| Crystal | Case | Method | Remark | Result |
|---|---|---|---|---|
| clean RuAl(110) surface with an adsorbed Rh_5 cluster | lowest form found, unreacted with the surface | DFT (PBEsol) | the same calculation in r2SCAN+rVV10 missed its lab check; a larger cell may hold a lower, longer shape | binding energy per atom against isolated adatoms (positive if bound) 0.38 eV; energy to detach one atom as an isolated adatom 0.74 eV; energy per atom relative to the bulk metal 0.57 eV; binding energy per atom against free atoms (positive if bound) 6.10 eV; energy to split into adsorbed clusters of 3 and 2 atoms 0.51 eV |
| 2-atom Cu cluster on β-Si3N4(0001) with 6.0 Si-H and 6.0 NH per nm² | lowest form found, unreacted with the surface | rev-vdW-DF2 | the same calculation in r2SCAN+rVV10 missed its lab check | binding energy per atom against isolated adatoms (positive if bound) 1.15 eV; energy to detach one atom as an isolated adatom 2.29 eV; energy per atom relative to the bulk metal 1.86 eV; binding energy per atom against free atoms (positive if bound) 1.74 eV |
| clean TiN(100) surface with an adsorbed W_6 cluster | lowest form found, unreacted with the surface | DFT (PBEsol) | the same calculation in r2SCAN+rVV10 missed its lab check; a larger cell may hold a lower, longer shape | binding energy per atom against isolated adatoms (positive if bound) 2.77 eV; energy to detach one atom as an isolated adatom 3.24 eV; energy per atom relative to the bulk metal 2.33 eV; binding energy per atom against free atoms (positive if bound) 6.81 eV; energy to split into adsorbed clusters of 4 and 2 atoms 3.27 eV; energy to split into adsorbed clusters of 3 and 3 atoms 5.07 eV |
| a 3-atom Mo cluster on bare ZrN(100) | lowest form found, unreacted with the surface | r2SCAN+rVV10 | this method missed its lab check | binding energy per atom against isolated adatoms (positive if bound) 1.01 eV; energy to detach one atom as an isolated adatom 1.43 eV; energy per atom relative to the bulk metal 2.29 eV; binding energy per atom against free atoms (positive if bound) 3.70 eV |
| a 2-atom Ni cluster on bare cubic TaN(100), distorted | lowest form found, unreacted with the surface | r2SCAN+rVV10 | this method missed its lab check; the slab's magnetism may be an artefact; a soft, vacancy-free slab, unlike the real crystal | binding energy per atom against isolated adatoms (positive if bound) 0.51 eV; energy to detach one atom as an isolated adatom 1.01 eV; energy per atom relative to the bulk metal 1.17 eV; binding energy per atom against free atoms (positive if bound) 3.67 eV |
| a 2-atom Bi cluster on monolayer MoS2 | lowest form found, unreacted with the surface | rev-vdW-DF2 | the same calculation in r2SCAN+rVV10 missed its lab check | binding energy per atom against isolated adatoms (positive if bound) 1.28 eV; energy to detach one atom as an isolated adatom 2.57 eV; binding energy per atom against free atoms (positive if bound) 1.70 eV |
| 6-atom Ir cluster on α-cristobalite SiO₂(101) at 4.9 Cl nm⁻² | lowest form found, unreacted with the surface | DFT (PBEsol) | the same calculation in r2SCAN+rVV10 missed its lab check; rests on an intact structure that is metastable against reacting with the surface; the program warned about an electronic state | binding energy per atom against isolated adatoms (positive if bound) 2.64 eV; energy per atom relative to the bulk metal 3.43 eV; binding energy per atom against free atoms (positive if bound) 4.95 eV |
| cluster of 5 Al atoms on a 1L h-BN sheet | lowest form found, unreacted with the surface | r2SCAN+rVV10 | this method missed its lab check | binding energy per atom against isolated adatoms (positive if bound) 1.69 eV; energy to detach one atom as an isolated adatom 2.58 eV; energy per atom relative to the bulk metal 1.76 eV; binding energy per atom against free atoms (positive if bound) 1.98 eV; energy to split into adsorbed clusters of 3 and 2 atoms 3.18 eV |
| Ag_2 cluster on the bare buckled-dimer Ge(100) surface in its p(2×2) cell | lowest form found, unreacted with the surface | DFT (PBEsol) | the same calculation in r2SCAN+rVV10 missed its lab check; may include a change of the surface itself | binding energy per atom against isolated adatoms (positive if bound) 0.35 eV; energy to detach one atom as an isolated adatom 0.70 eV |
| Pd6 cluster adsorbed on graphene | lowest form found, unreacted with the surface | DFT (PBEsol) | the same calculation in r2SCAN+rVV10 missed its lab check | binding energy per atom against isolated adatoms (positive if bound) 1.07 eV; energy to detach one atom as an isolated adatom 1.69 eV; energy per atom relative to the bulk metal 1.84 eV; binding energy per atom against free atoms (positive if bound) 2.60 eV; energy to split into adsorbed clusters of 4 and 2 atoms 2.54 eV; energy to split into adsorbed clusters of 3 and 3 atoms 3.25 eV |
| clean NiAl(110) surface with an adsorbed Al_2 cluster | lowest form found, unreacted with the surface | RPBE | the same calculation in r2SCAN+rVV10 missed its lab check | binding energy per atom against isolated adatoms (positive if bound) 0.18 eV; energy to detach one atom as an isolated adatom 0.36 eV; energy per atom relative to the bulk metal 0.19 eV; binding energy per atom against free atoms (positive if bound) 2.96 eV |
| W2 cluster on Ag(111) | lowest form found, unreacted with the surface | RPBE | the same calculation in r2SCAN+rVV10 missed its lab check | binding energy per atom against isolated adatoms (positive if bound) 1.75 eV; energy to detach one atom as an isolated adatom 3.50 eV; energy per atom relative to the bulk metal 4.05 eV; binding energy per atom against free atoms (positive if bound) 3.60 eV |
| a 2-atom Pt cluster on bare α-Al2O3(0001) | lowest form found, unreacted with the surface | HSE06+D3(BJ)//r2SCAN+rVV10 | the same calculation in r2SCAN+rVV10 missed its lab check; the flat form isn't level | binding energy per atom against isolated adatoms (positive if bound) 0.75 eV; energy to detach one atom as an isolated adatom 1.51 eV; binding energy per atom against free atoms (positive if bound) 2.99 eV |
| clean GaN(101̄0) surface with an adsorbed Ru_4 cluster | lowest form found, unreacted with the surface | HSE06+D3(BJ)//r2SCAN+rVV10 | the same calculation in r2SCAN+rVV10 missed its lab check; a larger cell may hold a lower, longer shape; the program warned about an electronic state | binding energy per atom against isolated adatoms (positive if bound) 1.02 eV; binding energy per atom against free atoms (positive if bound) 3.78 eV; energy to split into adsorbed clusters of 2 and 2 atoms 0.46 eV |
| clean TiC(100) surface with an adsorbed Ir_6 cluster | lowest form found, unreacted with the surface | r2SCAN+rVV10 | this method missed its lab check; a larger cell may hold a lower, longer shape | binding energy per atom against isolated adatoms (positive if bound) 1.20 eV; energy per atom relative to the bulk metal 1.31 eV; binding energy per atom against free atoms (positive if bound) 6.27 eV; energy to split into adsorbed clusters of 4 and 2 atoms 2.36 eV; energy to split into adsorbed clusters of 3 and 3 atoms 1.93 eV |
| Mg4 cluster on W(110) | lowest form found, unreacted with the surface | r2SCAN+rVV10 | this method missed its lab check | binding energy per atom against isolated adatoms (positive if bound) 0.04 eV; energy per atom relative to the bulk metal -0.66 eV; binding energy per atom against free atoms (positive if bound) 2.47 eV; energy to split into adsorbed clusters of 2 and 2 atoms 0.11 eV |